* L12 Pd3Pt: DFT (r2SCAN) (remark: doubtful) energy of mixing from Pd and Pt in the Fm-3m structure -23.84 meV/atom